Formula; System; Functional; Remark; Result
adsorbed iodine atom on a ruthenium (0001) surface already bearing 2.5 acetylacetonate groups per square nanometer; 1.59 nm² cell, acac: acetylacetonate; RPBE//rev-vdW-DF2; the same calculation in rev-vdW-DF2 missed its lab check on clean surfaces; adsorption energy E_ads (negative = bound) -2.81 eV
CH3CH(CH3)OH on the (110) surface of molybdenum precovered with 8.0 chlorine atoms per nm²; 1.12 nm² cell; RPBE//rev-vdW-DF2; "the same calculation in rev-vdW-DF2 missed its lab check on clean surfaces; the layer rearranges into a higher form than its reference, and a lower one may exist"; "adsorption energy E_ads (negative = bound) 0.69 eV; adsorption energy penalty vs. the clean surface (positive = weaker binding) 0.82 eV"